Simulation summary

formula & symmetry & theory & V/N [Å³ per atom] \\
\hline
AgCa2CuF2Te2 & #115 & PET-MAD-S 1.6+D3(BJ) (machine-learned potential) & 19.6 \\
Zr$_2$Ta$_3$Fe & R$\bar{3}$m, no. 166 & BEEF-vdW & 18.8 \\
AlGa3P4S12Se4 & P1 & r²SCAN & 23.8 \\
NaCuC$_2$ & P4/mmm, no. 123 & HSE06 & 17.7 \\